First-principles data

| crystal | space group | case | method | remark | result |
|---|---|---|---|---|---|
| HfO$_{2}$ on InGaZnO$_{4}$ (both amorphous) | - | O vacancy (charge 0; 6.5 Å into the amorphous InGaZnO4 from the interface; nearest its centre are Ga at 1.6 Å, In at 1.9 Å and Zn at 2.2 Å) in a stack | PBEsol on HSE06 geometries | atoms' shifts narrowly missed their lab check; one small model of the interface | defect-induced ΔE$_{B}$(O 1s) (initial state, one atom 3.0 Å from the defect center, higher of 2 distinct values there) 0.09 eV; change in initial-state O 1s binding energy caused by the defect at one atom 3.1 Å from its centre 0.09 eV; change in initial-state O 1s binding energy caused by the defect at one atom 3.2 Å from its centre -0.19 eV; change in initial-state O 1s binding energy caused by the defect at one atom 3.3 Å from its centre 0.03 eV; initial-state O 1s BE shift due to the defect for the atom with the lower of 2 distinct values 3.4 Å from its center 0.05 eV; defect-induced ΔE$_{B}$(O 1s) (initial state, one atom 3.4 Å from the defect center, higher of 2 distinct values there) 0.24 eV |
| gas-phase dissociative electron attachment e⁻ + PCl2(OiPr) → PCl2 + OiPr⁻ | - | - | r2SCAN-D4//ωB97X-D3(BJ) | not checked against measurements | 0 K thermochemical threshold energy 1.89 eV |
| AlN | P6$_{3}$mc, #186 | ordered substitutional alloy with Mn occupying 1/8 of the Al sites, wurtzite structure, neutral Al7MnN8 cell of symmetry P3m1, in shear on (10-10) along [-12-10], other stresses relaxed | HSE06 on r2SCAN geometries | on a coarse k-mesh that may miss the band edges | band gap at the r2SCAN peak stress (highest occupied to lowest unoccupied level, zero if the solute adds carriers) 1.30 eV |
| O + Cu system (two neutral atoms in free space) | - | lowest electronic state found, relative to the separate atoms | scalar-relativistic CCSD(T) | not checked against measurements | E$_{int}$ at R = 0.125 Å 11085.3 eV; E$_{int}$ at R = 0.15 Å 7988.3 eV; E$_{int}$ at R = 0.2 Å 4519.3 eV; E$_{int}$ at R = 0.25 Å 2808.8 eV; E$_{int}$ at R = 0.3 Å 1880.5 eV; E$_{int}$ at R = 0.35 Å 1311.3 eV |
| Mo(110) with one threefold-site O atom per two top-layer Mo atoms (2×1 periodicity) | - | C atom (bonded to H and 2 C; one of 5 alike) of intact adsorbed aniline, coverage 0.89 per nm² | RPBE ΔSCF on r2SCAN+rVV10 geometries | not checked against measurements | C 1s CLS after adding the surface's pre-adsorption work function (ref. C in gas-phase aniline, bonded to H and 2 C, non-H neighbours at 1.39 and 1.39 Å) -0.67 eV |
| cubic BN | - | Ni-on-B substitution, neutral, 3 unpaired electrons, 1e20 defects/cm³ | PBEsol (partly with r2SCAN force constants) + T-matrix and Boltzmann transport | the same calculation in r2SCAN missed its lab check; leaves out scattering by the defect's spin or reorientation; from a small supercell, whose images affect the defect strongly | κ$_{ph}$ at T = 200 K 567 W/mK; κ$_{ph}$ at T = 400 K 326 W/mK; κ$_{ph}$ at T = 600 K 272 W/mK |
| H loss from adsorbed HCOOH to give HCOO* and H* on Rh(111) after preadsorption of 1.9 C5H5 per nm² | - | 1.57 nm² cell | r2SCAN+rVV10//rev-vdW-DF2 | the same calculation in rev-vdW-DF2 missed its lab check on clean surfaces' barriers; an adsorbed state may be short-lived; the slab's lower magnetic state isn't used | activation energy from the adsorbed reactant 0.20 eV |
| SiH$_{3}$I on the Si-terminated (10$\bar{1}$2) surface of NbSi$_{2}$ | - | - | r2SCAN+rVV10//rev-vdW-DF2 | the same calculation in rev-vdW-DF2 missed its lab check; some starts fell apart, so it may be short-lived | adsorption energy E$_{ads}$ (negative = bound) -0.53 eV; formation energy referenced to gas-phase SiH$_{4}$, HI and H$_{2}$ -1.22 eV |
| free-standing (100) slab of polar orthorhombic (Pca21) ZrO$_{2}$ with 6 cation layers | - | polar axis c, 1×2 cell, bare, doped with 1 Sr for Zr and 1 O vacancy per 51 Å² cell, dopants in the second cation layer | PBEsol on r2SCAN+rVV10 geometries | not checked against measurements; includes a move of the O vacancy to the surface | dopant solution energy (rocksalt SrO consumed, monoclinic ZrO$_{2}$ formed) 0.348 eV per Sr; change in E$_{vac}$(dopant side) − E$_{vac}$(far side) due to doping -0.21 eV |
| gas-phase reaction Ru(C2H5)Cp(CO) + SiH3NHSiH3 → RuH(N(SiH3)2)(C2H5)Cp(CO) | - | second reactant: a molecular model of an imide bridge; surface modeled: silicon nitride | r2SCAN-D4//ωB97X-D3(BJ) | not checked against measurements; a species has a lower, rearranged form | heat of reaction ΔH at 298 K 27.8 kJ mol⁻¹ |
| Si + Ir system (two neutral atoms in free space) | - | lowest electronic state found, spin-unrestricted | scalar-relativistic r2SCAN | - | spin-squared expectation value ⟨S²⟩ at 1.2 Å 0.76; spin-squared expectation value ⟨S²⟩ at 1.3 Å 0.76; spin-squared expectation value ⟨S²⟩ at 1.4 Å 0.76; spin-squared expectation value ⟨S²⟩ at 1.5 Å 0.76; spin-squared expectation value ⟨S²⟩ at 1.6 Å 0.76; spin-squared expectation value ⟨S²⟩ at 1.8 Å 0.76 |
| amorphous In-Ga-Zn oxide (In:Ga:Zn = 1:2:1) | - | O atom (bonded to 2 In and 1 Ga; to 2 In and 2 Ga without the defect; 2.67 Å from the defect) at interstitial H (charge -1; as H on metal; nearest metals Ga at 1.6 Å, Zn at 2.1 Å, Ga at 2.7 Å, Ga at 3.1 Å and Ga at 3.2 Å) | r2SCAN | not checked against measurements; a learned potential made the glass; usually not the lowest form at this charge; includes a lasting rearrangement of the glass; without the cell's charged background, about 0.2 eV higher per unit of positive charge; with the core hole its sign may differ | O 1s binding energy shift without final-state effects, relative to the O average in the defect-free film -0.09 eV; initial-state contribution to the O 1s binding energy shift, referenced to the same atom with no defect present -0.28 eV |
| the gas-phase reaction Al(N(CH3)2)2(acac) → Al(CH3C(O)CHC(CH2)O)(N(CH3)2) + HN(CH3)2 | - | acac: acetylacetonate | transition-state theory on ωB97M(2)//PBE0-D3(BJ) with Lindemann falloff | the same calculation in ωB97M-V missed its lab check on main-group rates; the saddle lies below the separated products | common logarithm of the gas-phase rate coefficient in s⁻¹ at 300 °C, N$_{2}$ pressure 100 Pa 0.5 |
| clean Si(100)-p(2×2) surface with asymmetric dimers | - | C atom (in C3H9Si; bonded to 3 H and Si; one of 3 alike) of reacted SiMe3F (split into C3H9Si (on Si) and F (on Si)), coverage 0.85 per nm² | HSE06 ΔSCF on r2SCAN+rVV10 geometries | not checked against measurements; other products may be lower | core-level C 1s binding-energy shift (relative to C bonded to 3 H and Si in gaseous SiMe3F) -1.09 eV |
| amorphous Ga-Zn oxide (Ga:Zn = 2:1) | - | O atom (of those within 4 Å) whose 1s level changes most at an O vacancy holding one H (charge -1; with two electrons trapped on metals) | LAK ΔSCF on r2SCAN geometries | not checked against measurements; a learned potential made the glass; without the cell's charged background, about 0.2 eV higher per unit of positive charge; some sites include a lasting rearrangement of the glass; most sites are probably less stable than at charge +1 | mean shift in O 1s core-electron binding energy (ΔCEBE) across 6 sites, measured from the oxygen average in the defect-free film -0.39 eV; shift in O 1s core-electron binding energy (ΔCEBE) from the O average of the film without defects, minimum of 6 sites -0.97 eV; highest O 1s core-level shift among 6 sites, relative to the mean O 1s binding energy of the defect-free film 0.62 eV |
| electron-impact fragmentation of GeCl$_{3}$Br gas into the cation GeCl$_{2}$Br⁺ and the atomic anion Cl⁻ | - | - | PBE0-D3(BJ)//ωB97X-D3(BJ) | not checked against measurements | 0 K thermochemical threshold energy 8.53 eV |
| amorphous InGaZnO4 | - | O atom (bonded to 3 Ga at 1.86 to 2.00 Å), defect-free, quenched sample 4 | r2SCAN | such values missed their lab check; a learned potential made the glass | ¹⁷O NMR quadrupolar coupling parameter C_Q 3.57 MHz; electric field gradient asymmetry parameter 0.19 |
| gaseous Co(tmeda)Cl | - | tmeda: tetramethylethylenediamine | ωB97M-V//ωB97X-D3(BJ) | - | spin multiplicity of the ground state 3 |
| coincidence interface of Ir(111) with N-terminated TiN(111) | - | matched at 16:13 surface cells, rotated by 13.9°, TiN strained by 0.8% and 0.8% | PBEsol | not checked against measurements; an idealized interface | work of cleaving inside the Ir, leaving its interfacial layer attached 5.13 J/m^2 |
| Na single atom on defective free-standing 1H-WS$_{2}$ monolayer with a seven-atom vacancy (1 W + its 6 S neighbours) | - | - | RPBE on r2SCAN+rVV10 geometries | not checked against measurements; may not be converged; the empty opening is metastable; assumes that the spin changes freely; leaving the opening costs more | barrier to cross the sheet from its landing position 0.38 eV; cross-layer diffusion barrier from the global-minimum site 0.41 eV |
| clean (110) surface of tungsten | - | CF3C2H4SH adsorbed, 1.13 nm² cell | r2SCAN+rVV10 | - | molecular adsorption energy (negative if bound) -2.01 eV |
| LaPd$_{3}$S$_{4}$ | Pm$\bar{3}$n, #223 | r2SCAN structure | PBEsol | - | ballistic-limit conductance per cross-sectional area, current crossing the (001) plane 0.239 ×10¹⁵ S/m²; ballistic-limit conductance per cross-sectional area, current crossing the (110) plane 0.264 ×10¹⁵ S/m²; ballistic-limit conductance per cross-sectional area, current crossing the (111) plane 0.276 ×10¹⁵ S/m² |
| pristine α-Al$_{2}$O$_{3}$(0001) | - | C atom (in C2H6N; bonded to 3 H and N; one of 2 alike) of reacted Ta(NMe2)5 (split into C8H24N4Ta (on Al and O) and C2H6N (on Al)), coverage 0.73 per nm² | PBEsol ΔSCF on r2SCAN+rVV10 geometries | not checked against measurements; other products may be lower | core-level C 1s binding-energy shift (relative to C bonded to 3 H and N in gaseous Ta(NMe2)5) -0.56 eV |
| Ru(acac)2(CO) adsorbed on Ru(10-11) | - | acac: acetylacetonate | RPBE//rev-vdW-DF2 | the same calculation in rev-vdW-DF2 missed its lab check; some starts fell apart, so it may be short-lived | ΔE$_{f}$ [Ru(s), CH$_{4}$(g), H$_{2}$O(g), H$_{2}$(g) reference] 14.14 eV |